DFT results

## ScCuBeP2 [P3m1, No. 156]
r²SCAN results
real relative permittivity (n² − k²) at 633 nm: 11
imaginary part of the dielectric function at 633 nm: 17

## La2SbTe [P4/mmm]
r2SCAN+rVV10 results
real relative permittivity (n² − k²) at 633 nm: 7.2
imaginary part of the dielectric function at 633 nm: 6.1

## Sc4Rh3Au [P4/mmm, No. 123]
r²SCAN results
real relative permittivity (n² − k²) at 633 nm: -5.9
imaginary part of the dielectric function at 633 nm: 8.2

## SrBiSb [P21/m, No. 11]
r2SCAN+rVV10 results
real relative permittivity (n² − k²) at 633 nm: -3.1
imaginary part of the dielectric function at 633 nm: 20

## CdBi2 [I4/mmm, No. 139]
r2SCAN+rVV10 results
real relative permittivity (n² − k²) at 633 nm: -18
imaginary part of the dielectric function at 633 nm: 18

## Y6SnGe2S3 [C2/m, No. 12]
r²SCAN results
real relative permittivity (n² − k²) at 633 nm: 5.1
imaginary part of the dielectric function at 633 nm: 9.7

## Y6Bi3As2Te [C2/m]
r2SCAN+rVV10 results
real relative permittivity (n² − k²) at 633 nm: 9.3
imaginary part of the dielectric function at 633 nm: 11

## HfNi4Ag [F-43m, No. 216]
r²SCAN results
real relative permittivity (n² − k²) at 633 nm: -13
imaginary part of the dielectric function at 633 nm: 23